Calculated properties

LDA run on Mo2SeTe3 (Imm2), -1% biaxial strain in the (010) plane finished: strain energy E_s = 2.665 meV atom⁻¹, half-trace of the in-plane stress tensor (compression negative) = -1.859 GPa
MACE-MPA-0 (machine-learned potential) run on monoclinic Ti8Si5Ge3 (C2/m, #12), -2% biaxial strain in the (100) plane (remark: doubtful) finished: strain energy E_s = 3.749 meV atom⁻¹, half-trace of the in-plane stress tensor (compression negative) = -2.249 GPa
MACE-MPA-0+D3(BJ) (machine-learned potential) run on alpha-beryllium chloride (Ibam, #72), +1% biaxial strain in the (100) plane finished: strain energy E_s = 0.623 meV atom⁻¹, half-trace of the in-plane stress tensor (compression negative) = 0.428 GPa
rigid-ion Morse (force field) run on SnGeO4 (Pmn21), -1% uniaxial strain along [100] finished: strain energy E_s = 1.207 meV atom⁻¹, tension-positive uniaxial stress = -3.669 GPa
EAM (force field) run on A15 AuZr3, +2% biaxial strain in the (110) plane finished: strain energy E_s = 4.076 meV atom⁻¹, half-trace of the in-plane stress tensor (compression negative) = 1.413 GPa
r2SCAN+D3(BJ) run on trigonal MoNbS4 (P-3m1, #164), +0.8% biaxial strain in the (0001) plane finished: strain energy E_s = 1.860 meV atom⁻¹, half-trace of the in-plane stress tensor (compression negative) = 2.103 GPa
PET-OMAD-S (machine-learned potential) run on orthorhombic Pt2Mo (Immm, #71), -1.2% biaxial strain in the (001) plane finished: strain energy E_s = 7.572 meV atom⁻¹, half-trace of the in-plane stress tensor (compression negative) = -6.905 GPa
MACE-MPA-0 (machine-learned potential) run on monoclinic TiSi2O6 (C2, #5), -1% biaxial strain in the (100) plane finished: strain energy E_s = 0.727 meV atom⁻¹, half-trace of the in-plane stress tensor (compression negative) = -0.780 GPa